* ordered ScGa₀.₅Al₀.₅O₃ (Cm): LDA mean atomic volume 10.6 Å^3/atom
* ordered WS₁.₂₅Se₀.₇₅ (P3m1): PBE+D3(BJ) mean atomic volume 18.3 Å^3/atom
* PtCoOSe (R3m), +1.5% uniaxial strain along [1-100]: PW91 mean atomic volume 14.4 Å^3/atom
* CsPbClI₂ (Pmmm): GGA-PBE mean atomic volume 45.7 Å^3/atom